bare Ru(0001) versus amorphous SiO2 with 4.1 OH per nm², initial uptake of MoOF4 with no inhibitor, precursor at 10 Pa
functional: transition-state theory on optB88-vdW//r2SCAN+rVV10 (no better than guessing on published processes)
remark: r2SCAN+rVV10 missed its lab check on sticking probabilities; first steps on ideal surfaces, not a film's selectivity; one patch of a glass that a learned potential made; the slab has a lower form; this approach missed its lab check on selectivity; uptake on Ru(0001) may be too high
log10 of the ratio of the uptake rate on Ru(0001) to that on SiO2 at 250 °C: 0.1

monoclinic hafnia (No. 14), missing oxygen atom neighboring titanium on the hafnium site (V(O)–Ti(Hf)), charge +1, spin 1/2, on the O site with 3 Hf at a mean 2.08 Å, about C1 symmetry, nucleus: O with 1 Ti at 2.02 Å and 3 Hf at 2.14 to 2.23 Å, 2.02 Å from the atom with the most spin
functional: r2SCAN on HSE06 geometries
remark: in a test radical the isotropic part was over 25% off the all-electron value
¹⁷O isotropic hyperfine coupling constant: -4.39 MHz
electron–nuclear dipolar coupling constant T for ¹⁷O (A∥ = A_iso + 2T): -2.93 MHz

Ru (0001), bare, reaction WCl5 → WCl3* + Cl* + Cl* (in which further bonds part too), lateral cell area: 1.01 nm²
functional: optB88-vdW//r2SCAN+rVV10
remark: not checked against measurements; other bonds change too
final-state energy with products adsorbed, relative to reactants at infinite separation: -5.24 eV

the reaction SiF3N(CH3)2* → SiF2N(CH3)2* + F* on Co/Si-terminated CoSi(100)
functional: optB88-vdW//rev-vdW-DF2
remark: the same calculation in rev-vdW-DF2 missed its lab check
forward activation barrier from the adsorbed reactant: 0.76 eV
saddle-point energy with respect to the gaseous reactant: -0.23 eV

a-SiO2 (4.1 OH/nm²), Mo(CO)6 adsorbed on a full inhibitor layer of benzotriazole (bound by benzotriazole + OH* → C6H4N3* + H2O; 2.1 per nm²), less one molecule per cell,, lateral cell area: 1.45 nm²
functional: rev-vdW-DF2//r2SCAN+rVV10
remark: not checked against measurements; one patch of a glass that a learned potential made; the reference layer relaxed to a lower form; the slab has a lower form
molecular E_ads, negative for exothermic adsorption: -0.50 eV

a-Al2O3 (7.2 OH/nm²), bis(ethylbenzene)molybdenum adsorbed on a full inhibitor layer of butylphosphonic acid (bound by BuPO3H2 + OH* → PC4H10O3* + H2O; 5.4 per nm²), less one molecule per cell,, surface cell area 1.11 nm², p = 10 Pa
functional: transition-state theory on r2SCAN+rVV10
remark: not checked against measurements; crowded by its periodic images; one patch of a glass that a learned potential made; the reference layer relaxed to a lower form; the slab has a lower form; with estimated vibrations
log10 of the equilibrium fractional coverage by the intact molecule at 250 °C, ignoring reactions: -6.9

amorphous indium gallium zinc oxide with an atomic ratio of In:Ga:Zn = 2:1:1, O atom (bonded to 1 In and 2 Ga; 2.92 Å from the defect) at an O vacancy (charge 0; the missing O was bonded to 3 In and 1 Zn; nearest metals Zn at 1.8 Å, In at 1.9 Å, In at 2.1 Å, In at 2.2 Å and In at 3.6 Å)
functional: HSE06 on r2SCAN geometries
remark: such values missed their lab check; a learned potential made the glass; includes a lasting rearrangement of the glass
¹⁷O quadrupole coupling C_Q (eQV_zz/h): 5.19 MHz

gas-phase reaction Sb(OEt)3 → Sb(OH)(OEt)2 + C2H4
functional: transition-state theory on ωB97M(2)//PBE0-D3(BJ)
remark: not checked against measurements
common logarithm of the unimolecular rate coefficient in the high-pressure limit (s⁻¹), 200 °C: -14.9
common logarithm of the unimolecular rate coefficient in the high-pressure limit (s⁻¹), 300 °C: -10.0
common logarithm of the unimolecular rate coefficient in the high-pressure limit (s⁻¹), 400 °C: -6.5

InGaZnO4 (R3m) with Si on 25% of the Ga sites (3.1×10²¹ cm⁻³), crystal with Ga and Zn in separate layers, periodic array of neutral dopants, at the undoped r2SCAN lattice, no spin-orbit coupling
functional: HSE06 on r2SCAN geometries
remark: this method missed its lab check
calculated Eg(doped) − Eg(undoped), taken between host-like band edges: -0.258 eV

fcc Cu Σ9 (221)[1-10] symmetrical tilt grain boundary with Zr impurity, substitutional at a Cu site 1.6 Å from the GB plane, one solute per 0.77 nm²
functional: DFT (r2SCAN)
remark: this method missed its lab check
segregation energy from substitutional solution in bulk copper (negative when the solute is bound): -0.39 eV

elementary step CCHCHCO* + O* → CCCHCO* + OH* on Mo(110)
functional: rev-vdW-DF2
breaking C-H bond distance at the TS: 1.78 angstrom
d(H–O) at the transition state for the incipient bond: 1.07 angstrom
magnitude of the imaginary vibrational wavenumber at the saddle point, slab kept rigid: 388 cm^-1
net Bader charge on the adsorbate in the activated complex: -2.79 e
zero-point vibrational energy correction to the forward reaction barrier: -0.14 eV

gas-phase reaction Hf(nPr)(NMe2)3 → HfH(NMe2)3 + propene
functional: ωB97M-V//PBE0-D3(BJ)
remark: not checked against measurements
ΔH‡ (298 K), one step: 137.1 kJ/mol
one-step activation free energy at 298 K and 1 bar: 139 kJ/mol
one-step activation free energy at 500 K and 1 bar: 140 kJ/mol
one-step activation free energy at 700 K and 1 bar: 141 kJ/mol

4H-silicon carbide, oxygen interstitial neighboring sulfur on the carbon site (O(i)–S(C)), 4H polytype, charge 0, Cs symmetry, local vibrational mode: the highest of 2
functional: DFT (r2SCAN)
remark: the structure may be metastable in r2SCAN; may lie within the host's longitudinal optical band
harmonic wavenumber: 1001 cm^-1
harmonic vibrational frequency with ¹⁸O substituted for ¹⁶O at the defect O atom: 986 cm^-1

the gas-phase dissociative electron attachment e⁻ + CHI3 → CHI2⁻ + I
functional: PBE0-D3(BJ)//ωB97X-D3(BJ)
remark: not checked against measurements
thermochemical threshold Eth(0 K): 0.07 eV

aqueous equilibrium [Sb(OH)4]⁻ + C2H2O4 ⇌ [Sb(C2O4)(OH)2]⁻ + 2 H2O, ligand, in any protonation state: oxalate
functional: r2SCAN-D4/SMD//B3LYP-D4 with 12 explicit outer waters
remark: not checked against measurements, and ωB97M-V/SMD's mean absolute error on binding constants is 1.8 log units
log K at 25 °C: 14.5

zinc-blende SiGe (No. 216), missing silicon atom (V(Si)), an ordered alloy, charge -2, spin 1, about C3v symmetry, nucleus: Ge with 4 Si at 2.40 to 2.42 Å, 4.12 Å from the atom with the most spin, mean of 6 alike
functional: PBEsol on HSE06 geometries
remark: the ground state is unsure; the isotropic part lacks core polarization
isotropic ⁷³Ge hyperfine constant: -3.31 MHz
uniaxial part (A∥ − A_iso)/2 of the Ge-73 hyperfine tensor: -0.79 MHz